Calculated properties

Q: What does rVV10 give for intermetallic NbMo<sub>2</sub>In<sub>9</sub> in Fmmm, orthorhombic (remark: doubtful: it includes the strain energy of another functional's geometry)?
A: The formation energy per atom is 0.30 eV/atom.

Q: What does r²SCAN give for La<sub>2</sub>GaSi<sub>3</sub> (lanthanum gallium silicide) in Pmm2, orthorhombic (at the lattice parameters of Sr<sub>2</sub>GaSi<sub>3</sub>)?
A: The average nearest-neighbor distance is 2.671 Å and the average of the 12 shortest interatomic distances from the La site is 3.352 Å.

Q: What does GGA-PBEsol give for CaAg<sub>2</sub>Se<sub>4</sub> (calcium silver selenide) in I4<sub>1</sub>/a, tetragonal (remark: doubtful: the average over energy may be far from the value at the Fermi level itself, and can even change the other way)?
A: The density of states within about 0.4 eV of the Fermi energy is 0.309 states/eV per atom.

Q: What does GGA-PBEsol give for LaAgMgGa4 in P4/mmm?
A: The bulk modulus K is 67 GPa.